Within r2SCAN, V_Mg⁰ in tetragonal CuMg₂InS₄ (space group I-42m) (Mg-rich) (remark: ends as Cu on Mg's site beside a vacancy of Cu) is found to have a formation energy of 4.1 eV.